First-principles data

2-atom indium cluster on the (100) surface of copper, most stable horizontal arrangement by r²SCAN+rVV10 => d_min(In-In) in the cluster 3.52 Å, shortest distance to a surface Cu atom 2.67 Å, total Bader charge of the cluster 0.56 e, ms of the cluster (Hirshfeld, net) 0.0 Bohr magnetons, metal–support adhesion energy of the whole cluster, with the free cluster held in its adsorbed shape (positive if bound) 5.07 eV
4-atom indium cluster on the (111) surface of aluminum, lowest-energy 3D or upright configuration by r²SCAN+rVV10 => d_min(In-In) in the cluster 3.05 Å, shortest distance to a surface Al atom 2.77 Å, ms of the cluster (Hirshfeld, net) 0.0 Bohr magnetons, metal–support adhesion energy of the whole cluster, with the free cluster held in its adsorbed shape (positive if bound) 5.34 eV
In_4 on low-temperature (α) cristobalite SiO2(101), 4.9 F·nm⁻², most stable horizontal arrangement by r²SCAN+rVV10 => d_min(In-In) in the cluster 2.90 Å, shortest distance to a surface F atom 3.20 Å, total Bader charge of the cluster 0.16 e, ms of the cluster (Hirshfeld, net) 1.8 Bohr magnetons, metal–support adhesion energy of the whole cluster, with the free cluster held in its adsorbed shape (positive if bound) 0.44 eV
In_n (n = 6) on O-precovered Ru(0001) (¼ ML O in hcp hollows, 2×2 periodicity), most stable horizontal arrangement by r²SCAN+rVV10 (remark: the slab's magnetism may be an artefact) => d_min(In-In) in the cluster 3.13 Å, shortest distance to a surface O atom 2.47 Å, total Bader charge of the cluster 2.14 e, ms of the cluster (Hirshfeld, net) 0.0 Bohr magnetons, metal–support adhesion energy of the whole cluster, with the free cluster held in its adsorbed shape (positive if bound) 12.07 eV
In ad-cluster of 4 atoms on a freestanding MoS2 sheet one layer thick, lacking one in 16 of its top S atoms, most stable horizontal arrangement by r²SCAN+rVV10 (remark: the flat form isn't level) => d_min(In-In) in the cluster 3.02 Å, shortest distance to a surface Mo atom 2.84 Å, total Bader charge of the cluster 1.43 e, ms of the cluster (Hirshfeld, net) 0.0 Bohr magnetons, metal–support adhesion energy of the whole cluster, with the free cluster held in its adsorbed shape (positive if bound) 4.99 eV
clean m-HfO2(-111) surface with an adsorbed In_2 cluster, most stable horizontal arrangement by r²SCAN+rVV10 => d_min(In-In) in the cluster 3.03 Å, shortest distance to a surface O atom 2.44 Å, total Bader charge of the cluster 0.36 e, ms of the cluster (Hirshfeld, net) 0.0 Bohr magnetons, metal–support adhesion energy of the whole cluster, with the free cluster held in its adsorbed shape (positive if bound) 2.11 eV
a 6-atom In cluster on monolayer WSe2, lowest heaped or upright form by r²SCAN+rVV10 => d_min(In-In) in the cluster 2.88 Å, shortest distance to a surface Se atom 3.08 Å, total Bader charge of the cluster 0.41 e, ms of the cluster (Hirshfeld, net) 0.0 Bohr magnetons, metal–support adhesion energy of the whole cluster, with the free cluster held in its adsorbed shape (positive if bound) 1.33 eV